DFT results

r²SCAN run on low-density a-InGaZnO4 (ρ = 5.53 g/cm³), H atom (neighbours Ga at 1.63 Å (which has 3 O), Zn at 1.76 Å (4 O); nearest O at 2.48 and 2.71 Å) at an O vacancy holding one H (charge +1; as H on metal; the missing O was bonded to 1 Ga and 2 Zn; nearest metals Zn at 2.1 Å, Ga at 2.2 Å, Zn at 2.5 Å, Zn at 3.3 Å and Ga at 3.8 Å) (remark: such values missed their lab check, which had only other elements; a learned potential made the glass; includes a lasting rearrangement of the glass) finished: ²H quadrupole coupling C_Q (eQV_zz/h) = 0.077 MHz, EFG asymmetry parameter η = 0.26